Within r²SCAN, tetragonal Ni-Pd-In compound NiPd$_5$In$_2$ (I4mm, #107) is found to have a largest atomic magnetic moment of 0.70 μ_B, a μ_0M_s of 0.00 T, a spin polarization ratio at the Fermi energy (absolute value) of 0.00 % and an E(lowest non-FM order) − E(FM) of -18 meV per magnetic atom.
tetragonal NdMn$_2$GeSi (I4mm, #107) was studied in r²SCAN, where its volume per atom equals 18.4 Å3/atom.